Within r2SCAN, Zr2CuHg (P4/mmm) is found to have a cell volume per atom of 19.2 Å³ per atom. LaScAuSi<sub>2</sub> (No. 119) was studied in r2SCAN, where its cell volume per atom equals 20.7 Å³ per atom.